First-principles data

1. hcp Ru (P63/mmc), Sc on Ru's site: GGA-PBEsol (remark: this method missed its lab check) minimum principal component of the elastic dipole tensor (positive = expansive) 8.3 eV, intermediate principal elastic dipole component (sign convention: positive = expansive) 8.3 eV, maximum eigenvalue of the elastic dipole tensor P_ij (positive = expansive) 13.0 eV
2. ZnGaInO₄ (P2/m), Li substitutional on Zn paired with antisite Zn on the Ga sublattice (Li_Zn–Zn_Ga), with its cations ordered, in its lowest form at each charge: HSEsol (remark: the supercell may bias an open shell's anisotropy; not checked against measurements) lowest principal elastic dipole moment at charge +1 and E_F = E_v (positive sign: defect expands the lattice) 1.9 eV, intermediate principal double-force moment of the defect (elastic dipole, positive = expansive), charge +1, Fermi level at the top of the valence band 2.8 eV, highest principal component of the elastic dipole tensor, P_max (charge state +1, Fermi level at the valence band maximum, positive for expansion of the host) 4.8 eV